Calculations on the reaction Ni(acac)* + H* → Ni* + Hacac* on Al-terminated NiAl(100) (Hacac: acetylacetone (enol), acac: acetylacetonate) with rev-vdW-DF2 (remark: the saddle is only one stage's, and another may be higher; DFT didn't follow the whole path; an earlier saddle may be higher) yield a d(Ni–C) at the transition state for the bond being cleaved of 2.08 Å, an O-H bond length in the transition state (forming bond) of 1.30 Å, a magnitude of the TS imaginary frequency with the slab atoms held fixed of 1314 cm^-1, a q_Bader(ads) at the TS of -4.16 e and a ZPVE correction to the forward barrier height of -0.10 eV. Calculations on the reaction Ni(EtCp)2* → Ni(EtCp)* + (EtCp)* on Ni/Si-terminated NiSi(010) (axes b < a < c) with rev-vdW-DF2 (remark: DFT didn't follow the whole path) yield a d(Ni–C) at the transition state for the bond being cleaved of 2.08 Å, a magnitude of the TS imaginary frequency with the slab atoms held fixed of 66 cm^-1, a q_Bader(ads) at the TS of -0.96 e and a ZPVE correction to the forward barrier height of -0.09 eV.